Simulation summary

With PBEsol, we obtain for Os at the Fe position (site 2 of 3) in FeGa [No. 166] (1 out of 13) an electronic DOS in a window of about ±0.4 eV centered on the Fermi energy of 0.741 states/eV per atom, a DOS spin polarization near EF of -30.12 %, a total spin magnetic moment of the cell of 21.26 μ_B and a largest atomic spin magnetic moment of 2.092 μ_B. Calculations on Mn substituting for Ru in TaRuCu [I4mm] (1 in 9) with r2SCAN yield a unit cell dimension a of 3.227 Å, a c-axis lattice parameter of 8.271 Å, an average of the 10 shortest interatomic distances from the doping site of 2.652 Å and a relative variation of the volume per atom of -0.816 %. Calculations on ordered In0.4Ga0.6As0.8Sb0.2 [No. 119] with PET-MAD-S 1.6+D3(BJ) (machine-learned potential) yield an E_form of -0.34 eV per atom. With HSE06+D3(BJ), we obtain for a neutral S vacancy (site 1 of 3) in ordered TiPtS1.5Se2.5 [No. 6] (24-atom simulation cell) an electronic DOS in a window of about ±0.4 eV centered on the Fermi energy of 0.116 states/eV per atom. With r2SCAN+rVV10, we obtain for a (10-10) slab of Ca2Au6Sb [No. 164] (film thickness 16.5 Å) an electronic DOS in a window of about ±0.2 eV centered on the Fermi energy of 0.331 states/eV per atom. Calculations on RbLiZnSe2 [No. 119] with r2SCAN yield a single-crystal elastic constant C44 of 13.70 GPa, a Poisson's ratio (Voigt–Reuss–Hill average) of 0.239, a vL (polycrystal) of 3.516 km s⁻¹, a transverse acoustic velocity vT in polycrystalline form of 2.058 km s⁻¹ and a ΘD (elastic) of 234.3 K. Calculations on Ta at the Hf position (site 2 of 2) in Hf4GaSnN2 [No. 187] (1 out of 16) with optPBE-vdW yield an energy of substitution of 1.14 eV. Calculations on a neutral Ge vacancy in YbMn2Ge2 [No. 139] (25-atom simulation cell) with PBEsol+SOC (remark: 4f moments left out) yield an electronic DOS in a window of about ±0.4 eV centered on the Fermi energy of 0.684 states/eV per atom, a total spin magnetic moment of the cell of 21.99 μ_B, a largest atomic spin magnetic moment of 2.575 μ_B and a magnitude of the largest atomic orbital magnetic moment of 0.020 μ_B.